r2SCAN meta-GGA predicts that a freestanding sheet of Bi$_3$SbSe$_3$Te$_3$ has a lattice constant a of 4.256 Å, a lattice constant b of 7.379 Å and a height between the outermost atoms of 7.364 Å. DFT (PBE) gives the (11-20) surface of CdZnSeTe (R3m) (6.6 Å film) a calculated smallest direct gap of 1.529 eV. r2SCAN meta-GGA predicts that a Hf-on-Nb substitution (Hf$_{\mathrm{Nb}}$) in CrW$_2$NbP$_2$ (P4mm, tetragonal) (1 in 4) (remark: doubtful: it includes the strain energy of another functional's geometry) has a substitution energy of 0.0 eV. DFT (PBEsol) gives a neutral Si vacancy (site 1 of 2) in PtPdSi2 (P21/m) (32-atom cell) a density of states within about 0.4 eV of the Fermi level of 0.231 states/eV per atom. PBE+D3(BJ) gives ordered Hf$_{0.5}$Zr$_{0.5}$S$_{0.5}$Se$_{1.5}$ (Pm, monoclinic) (remark: doubtful: the gap is so narrow that the bands may be inverted) an electron effective mass of 0.43 m_e. PET-OMat-S (machine-learned potential) gives ordered PtCoGa$_{1.5}$Al$_{1.5}$ (Pm, monoclinic) a bulk modulus of 134 GPa. r2SCAN meta-GGA predicts that the PdAg$_2$O$_2$ (100) surface (Immm, orthorhombic) (10.7 Å film) has a surface energy of 1.4 J/m2. DFT (PBE) gives VZrTe$_3$S$_5$ (P1, triclinic) (remark: doubtful: this method may have relaxed the cell to another structure than the given one) a density of states within about 0.4 eV of the Fermi level of 0.316 states/eV per atom and an energy of mixing from ZrVTe8 and ZrVS8 in the P422 structure of -4.705 meV/atom.